## clean α-Al₂O₃(0001), W atom (in Cl2OW; bonded to O and 2 Cl, and to 2 O of the surface) of reacted WOCl4 (split into Cl2OW (on Al and O) and 2 × Cl (on Al)), adsorbate coverage of 0.73 per nm²
r²SCAN ΔSCF on r²SCAN+rVV10 geometries results
remark: not checked against measurements; other products may be lower; less sure for a transition metal in a compound
initial-state term of the W 4f7/2 core-level binding-energy shift relative to W with one O and 4 Cl neighbours in gaseous WOCl₄: -1.17 eV